Simulation summary

orthorhombic O4SiTi (Cmmm, orthorhombic), (100) surface, t_film = 6.2 Å | PBEsol+U (remark: doubtful: it includes the strain energy of another functional's geometry) | γ_surf 0.8 J m-2
rutile O2Ti (P42/mnm, tetragonal), (110) surface, t_film = 13.0 Å | PET-MAD-S 1.6 (machine-learned potential) | γ_surf 0.6 J m-2; vs experiment: O2Ti (rutile, P42/mnm): mean surface energy 2.2 J/m² (surface enthalpy)